## CoSi (P213), P trapped at a vacancy of Si, P next to 7 Co and 6 Si
r2SCAN meta-GGA results
d_min(P-Co): 2.25 angstrom
d_min(P-Si): 2.75 angstrom
d(P–V_Si) with the vacancy at the nearest ideal Si site: 0.02 angstrom